Crystal & Space group & Theory & Electron band mass [mₑ] \\
\hline
Ag4B4TeSSe6 & P1 & TPSS & 0.28 \\
Mg3CdS3Se & Pmmm & r²SCAN & 0.29 \\